First-principles data

| formula | system | theory | remark | centre of the Sc d level in the conduction band measured from the top of the valence band [eV] | lower edge of the Sc d level in the conduction band relative to the VBM [eV] | top of the Sc d states in the conduction band, measured from the valence band maximum [eV] | occupancy of the Sc d level in the conduction band [%] | Sc weight (Sc d level in CB) [%] |
|---|---|---|---|---|---|---|---|---|
| InGaZnO4 (R3m) with Sc on 25% of the In sites (3.1×10²¹ cm⁻³) | crystal with Ga and Zn in separate layers, periodic array of neutral dopants, at the undoped r2SCAN lattice, no spin-orbit coupling | HSE06 on r2SCAN geometries | not checked against measurements | 6.64 | 6.01 | 7.56 | 0.0 | 62 |